{"compound": "cubic yttrium oxide", "system": "complex of yttrium-site hafnium and yttrium-site silicon, charge 0, C1 symmetry, local vibrational mode: the 2nd highest of 3, mainly a stretch of O-Si", "method": "DFT (r2SCAN)", "fractional contribution to the mode's kinetic energy from the larger contributor of 2 oxygen atoms 1.70 Å from the defect's silicon": 0.55, "proportion of the vibrational mode's kinetic energy localised on the silicon of the defect": 0.35, "mode kinetic energy fraction on O at 1.70 Å from the defect Si atom (lower value of 2 such neighbors)": 0.03, "angle of the mode eigenvector to a ⟨100⟩ axis at the defect's silicon atom [deg]": 26}
{"compound": "wurtzite GaN", "space_group": "P63mc", "system": "B on Ga's site next to In on Ga's site, charge +1, C1 symmetry, local vibrational mode: the 6th highest of 9, mostly of atoms other than the defect's B, in a phonon gap", "method": "DFT (r2SCAN)", "modal KE fraction (N neighbour, 1.51 Å from defect B)": 0.48, "modal KE fraction (N neighbour, 1.55 Å from defect B)": 0.19, "modal KE fraction (N neighbour, 1.52 Å from defect B)": 0.18}
{"compound": "α-quartz germanium dioxide", "system": "complex of germanium-site phosphorus and an oxygen vacancy, charge -1, C1 symmetry, local vibrational mode: the 4th highest of 7, in a phonon gap", "method": "DFT (r2SCAN)", "proportion of the vibrational mode's kinetic energy localised on the phosphorus of the defect": 0.27, "modal KE fraction (O neighbour, 1.55 Å from defect P)": 0.27, "modal KE fraction (O neighbour, 1.59 Å from defect P)": 0.16, "modal KE fraction (O neighbour, 1.58 Å from defect P)": 0.12, "fraction of the mode's kinetic energy on a nearby Ge atom (larger contribution of 2 such atoms)": 0.07, "modal KE fraction (O neighbour, 1.48 Å from defect P)": 0.04}
{"compound": "hexagonal lanthanum oxide", "space_group": "P-3m1, trigonal", "system": "complex of lanthanum-site silicon and an oxygen vacancy, charge +2, at a 6-fold site of O, C1 but nearly Cs symmetry, local vibrational mode: the 4th highest of 4", "method": "DFT (r2SCAN)", "proportion of the vibrational mode's kinetic energy localised on the silicon of the defect": 0.34, "modal KE fraction (O neighbour, 1.66 Å from defect Si)": 0.21, "fractional contribution to the mode's kinetic energy from the larger contributor of 2 oxygen atoms 1.65 Å from the defect's silicon": 0.16, "modal KE fraction (O neighbour, 1.68 Å from defect Si)": 0.14, "mode kinetic energy fraction on O at 1.65 Å from the defect Si atom (lower value of 2 such neighbors)": 0.14, "inclination to the c axis of the motion of the silicon atom in the defect [deg]": 8}
{"compound": "zinc-blende GaP", "space_group": "F-43m", "system": "N on P's site next to O on P's site, charge -1, C1 symmetry, local vibrational mode: the 4th highest of 5", "method": "DFT (r2SCAN)", "remark": "the cell may be too small", "proportion of the vibrational mode's kinetic energy localised on the nitrogen of the defect": 0.83, "proportion of the vibrational mode's kinetic energy localised on the oxygen of the defect": 0.05, "angle of the mode eigenvector to a ⟨111⟩ axis at the defect's nitrogen atom [deg]": 17}
{"compound": "zinc-blende indium phosphide", "space_group": "F-43m, cubic", "system": "complex of phosphorus-site carbon and phosphorus-site carbon, charge +2, Cs symmetry, local vibrational mode: the 5th highest of 5, in a phonon gap", "method": "DFT (r2SCAN)", "modal KE fraction on the other defect C": 0.32, "kinetic energy distribution (KED) fraction for one of the two C atoms in the defect": 0.24, "modal KE fraction (In neighbour, 2.30 Å from defect C)": 0.06, "modal KE fraction (In neighbour, 2.33 Å from defect C)": 0.04, "fractional contribution to the mode's kinetic energy from the larger contributor of 2 indium atoms 2.58 Å from the defect's carbon": 0.04, "mode kinetic energy fraction on In at 2.58 Å from the defect C atom (lower value of 2 such neighbors)": 0.04}
{"compound": "ferroelectric orthorhombic hafnium oxide", "system": "complex of hafnium-site tantalum and a hydrogen interstitial, charge -1, C1 symmetry, local vibrational mode: the highest of 3, mainly a stretch of Ta-H", "method": "DFT (r2SCAN)", "proportion of the vibrational mode's kinetic energy localised on the hydrogen of the defect": 0.99}
{"compound": "HfZrO4", "space_group": "Pc", "system": "Mg on Hf's site next to Si on Hf's site, polar orthorhombic phase, Hf and Zr in alternate (001) planes, charge -2, C1 symmetry, local vibrational mode: the highest of 3, mainly a stretch of O-Si", "method": "DFT (r2SCAN)", "modal KE fraction (O neighbour, 1.60 Å from defect Si)": 0.48, "proportion of the vibrational mode's kinetic energy localised on the silicon of the defect": 0.43, "modal KE fraction (O neighbour, 1.65 Å from defect Si)": 0.04}